DFT results

PET-MAD-S 1.6 (machine-learned potential) run on cubic Laves phase ZrZn2 finished: E_f = -0.36 eV per atom; vs measured: formation enthalpy -148 kJ/mol (298 K)
r2SCAN run on TaHfN (P4/nmm) finished: atomic volume = 14.4 Å3/atom